According to hybrid DFT (HSE06), Cu(VO)2(PO4)2 [P2_1/c, No. 14] has a calculated bandgap of 2.77 eV.